{"formula": "Sb≡Si3 in place of •Si≡Si3 near the (001) Si/HfO₂ interface", "case": "distance from interface 1 0.6 Å, within Si, upper (001) face adjoining HfO₂", "xc": "HISS", "remark": "one site in one model; not checked against measurements", "passivation reaction energy (negative if exothermic) exchanging atoms with rhombohedral Sb and Si (Fermi level at mid-gap of Si) [eV]": -1.08}